DFT results

According to r2SCAN, tetragonal SrPtSi₃ (space group I4mm) has an electronic DOS in a window of about ±0.2 eV centered on the Fermi energy of 0.284 states/eV per atom.

At the PBEsol+SOC level, tetragonal Sc₂MnCuC (space group P4/mmm) (remark: not the ground state) shows an electronic DOS in a window of about ±0.2 eV centered on the Fermi energy of 0.957 states/eV per atom, a highest spin moment of any atom of 1.465 μB and a maximum absolute local orbital moment of 0.025 μB.

According to HSE06, rhombohedral Ta₂WB₆ (space group R-3m) has an electronic DOS in a window of about ±0.2 eV centered on the Fermi energy of 0.293 states/eV per atom.

According to r2SCAN, orthorhombic NiPd₄In (space group Cmmm) (pressurized to 6 GPa) has an electronic DOS in a window of about ±0.2 eV centered on the Fermi energy of 0.653 states/eV per atom, a spin polarization P close to the Fermi level of -46.60 % and a highest spin moment of any atom of 0.814 μB.

At the AM05+SOC level, tetragonal Fe₂IrCo₂NiGa₂ (space group P-4m2) shows an electronic DOS in a window of about ±0.2 eV centered on the Fermi energy of 0.640 states/eV per atom, a highest spin moment of any atom of 2.754 μB and a maximum absolute local orbital moment of 0.083 μB.

At the rVV10 level, Cu2RhBr6 (space group R-3) shows an electronic DOS in a window of about ±0.2 eV centered on the Fermi energy of 0.886 states/eV per atom, a spin polarization P close to the Fermi level of -73.49 % and a highest spin moment of any atom of 0.270 μB.

At the r2SCAN+D4 level, orthorhombic In₂B₂NAs₃ (space group Amm2) (pressurized to 3 GPa) (remark: doubtful) shows an electronic DOS in a window of about ±0.2 eV centered on the Fermi energy of 0.426 states/eV per atom.

According to r2SCAN+rVV10, hexagonal Mg₃La₃NiPd₂ (space group P-62m) has an electronic DOS in a window of about ±0.2 eV centered on the Fermi energy of 0.732 states/eV per atom.